- tetragonal Zn6AuPdIr4 (I4/mmm): HSE06 hybrid DFT ΔH_f -0.34 eV atom⁻¹
- orthorhombic RhAsTe (Pca21): r2SCAN meta-GGA ΔH_f -0.56 eV atom⁻¹